NiMoN2 (space group R3m) / r²SCAN / cell volume per atom 9.4 Å³/atom